At the DD-r2SCAN level, a B$_{\mathrm{i}}$ center in monoclinic HfO$_2$ (space group P2$_1$/c) (net spin moment: 0 μB for charge +3, 1 μB for charge +2, metastable defect configuration for charge +3) (remark: one charge is never the lowest (negative U); the host also self-traps holes; such values missed their lab check) shows an emission linewidth at 0 K for hole capture by the +2 charge state of 0.73 eV.
At the DD-r2SCAN level, Mo on Ga's site in wurtzite GaN (space group P63mc) (net spin 1 μB at charge +2 and 2 μB at charge +1) (remark: such values missed their lab check) shows a luminescence band width at 0 K for capture of an electron by the defect with charge +2 of 0.48 eV and an emission linewidth at 0 K for hole capture by the +1 charge state of 0.47 eV.
According to hybrid DFT (HSE06), an Ir$_{\mathrm{i}}$ center in alpha-Al$_2$O$_3$ (space group R-3c) (net spin moment: 1 μB for charge 0, 0 μB for charge -1, metastable defect configuration for charge 0) (remark: one charge is never the lowest (negative U); such values missed their lab check) has a luminescence band width at 0 K for capture of an electron by the defect with charge 0 of 0.56 eV and an emission linewidth at 0 K for hole capture by the -1 charge state of 0.60 eV.
At the HISS level, an As$_{\mathrm{Ga}}$ center in GaAs (gallium arsenide) (spin magnetic moments of 0 and 1 μB in charge states +2 and +1, respectively) (remark: such values missed their lab check) shows a luminescence band width at 0 K for capture of an electron by the defect with charge +2 of 0.15 eV and an emission linewidth at 0 K for hole capture by the +1 charge state of 0.14 eV.
At the HISS level, the H$_{\mathrm{i}}$-P$_{\mathrm{Si}}$ complex in beta-Si$_3$N$_4$ (spin magnetic moments of 1 and 0 μB in charge states -1 and -2, respectively) (remark: it has rearranged away from the named sites; one charge is never the lowest (negative U); such values missed their lab check) shows an emission linewidth at 0 K for hole capture by the -2 charge state of 0.67 eV.
At the HISS level, Ru on Ge's site in diamond-cubic Ge (space group Fd-3m) (net spin 0 μB at charge 0 and 1 μB at charge -1) (remark: such values missed their lab check) shows an emission linewidth at 0 K for hole capture by the -1 charge state of 0.11 eV.
According to hybrid DFT (HSE06), a Ni$_{\mathrm{Al}}$ center in AlN (aluminum nitride) (spin magnetic moments of 2 and 3 μB in charge states +1 and 0, respectively) (remark: such values missed their lab check) has a luminescence band width at 0 K for capture of an electron by the defect with charge +1 of 0.49 eV.
According to DFT (r2SCAN), the V$_{\mathrm{Si}}$-Ge$_{\mathrm{Si}}$ complex in Si (net spin moment: 0 μB for charge 0, 1 μB for charge -1, metastable defect configuration for charge -1) (remark: the spin is unsure; such values missed their lab check) has an emission linewidth at 0 K for hole capture by the -1 charge state of 0.09 eV.
At the HISS level, a V$_{\mathrm{O}}$ center in sinoite (Si$_2$N$_2$O) (spin magnetic moments of 0 and 1 μB in charge states 0 and -1, respectively) (remark: such values missed their lab check) shows an emission linewidth at 0 K for hole capture by the -1 charge state of 0.69 eV.
According to DD-r2SCAN, interstitial H next to interstitial O in α-quartz SiO2 (space group P3221) (net spin 1 μB at charge 0 and 0 μB at charge -1, in a metastable form at charge -1) (remark: such values missed their lab check) has a luminescence band width at 0 K for capture of an electron by the defect with charge 0 of 0.68 eV and an emission linewidth at 0 K for hole capture by the -1 charge state of 0.68 eV.
At the HISS level, a F$_{\mathrm{C}}$ center in 4H-SiC (k-type C site, M = 0 μB (q = +3), M = 1 μB (q = +2), metastable structure at q = +3) (remark: one charge is never the lowest (negative U); such values missed their lab check) shows a luminescence band width at 0 K for capture of an electron by the defect with charge +3 of 0.27 eV and an emission linewidth at 0 K for hole capture by the +2 charge state of 0.42 eV.
At the hybrid DFT (HSE06) level, a V$_{\mathrm{Ga}}$ center in β-Ga$_2$O$_3$ (space group C2/m) (4-fold O-coordinated Ga site, mean distance 1.84 Å, total magnetic moment 2 μB for q = -1 and 1 μB for q = -2, metastable configuration for q = -1) (remark: one charge is never the lowest (negative U); such values missed their lab check) shows a luminescence band width at 0 K for capture of an electron by the defect with charge -1 of 0.59 eV.
According to DFT (r2SCAN), a Re$_{\mathrm{Ga}}$ center in InGaZnO$_4$ (indium gallium zinc oxide) (space group P2/m) (cation-ordered cell, M = 0 μB at charge +4, M = 1 μB at charge +3) (remark: one charge would lose its carrier to a band; such values missed their lab check) has a luminescence band width at 0 K for capture of an electron by the defect with charge +4 of 0.44 eV.
At the HISS level, a Pd$_{\mathrm{Si}}$ center in zinc-blende Si$_{0.5}$Ge$_{0.5}$ (ordered compound, not a random alloy, M$_{tot}$(q = -1) = 1 μB, M$_{tot}$(q = -2) = 0 μB) (remark: the spin is unsure; such values missed their lab check) shows an emission linewidth at 0 K for hole capture by the -2 charge state of 0.12 eV.
At the DFT (r2SCAN) level, a vanadium atom occupying an In lattice site in bixbyite In$_2$O$_3$ (space group Ia-3) (In site type: 6 × O at mean 2.19 Å, spin polarization 1 μB at q = +1 and 2 μB at q = 0) (remark: one charge would lose its carrier to a band; the host also self-traps holes; such values missed their lab check) shows an emission linewidth at 0 K for hole capture by the 0 charge state of 0.47 eV.
At the DFT (r2SCAN) level, a Te$_{\mathrm{O}}$ center in monoclinic ZrO$_2$ (space group P2$_1$/c) (O site type: 3 × Zr at mean 2.09 Å, spin polarization 1 μB at q = +1 and 0 μB at q = 0) (remark: it has rearranged away from the named sites; one charge is never the lowest (negative U); the host also self-traps holes; such values missed their lab check) shows an emission linewidth at 0 K for hole capture by the 0 charge state of 0.44 eV.
At the DFT (r2SCAN) level, a vacancy of O in hexagonal La2O3 (space group P-3m1) (on the O site with 6 La neighbours at a mean 2.73 Å, net spin 0 μB at charge +2 and 1 μB at charge +1, in a metastable form at charge +2) (remark: the host also self-traps holes; such values missed their lab check) shows an emission linewidth at 0 K for hole capture by the +1 charge state of 0.39 eV.
At the DFT (r2SCAN) level, a V$_{\mathrm{O}}$ center in cubic Y$_2$O$_3$ (spin magnetic moments of 1 and 0 μB in charge states +1 and 0, respectively) (remark: the host also self-traps holes; such values missed their lab check) shows an emission linewidth at 0 K for hole capture by the 0 charge state of 0.46 eV.
According to DD-r2SCAN, As on C's site in C (space group Fd-3m) (net spin 0 μB at charge +1 and 1 μB at charge 0) (remark: such values missed their lab check) has a luminescence band width at 0 K for capture of an electron by the defect with charge +1 of 0.12 eV and an emission linewidth at 0 K for hole capture by the 0 charge state of 0.27 eV.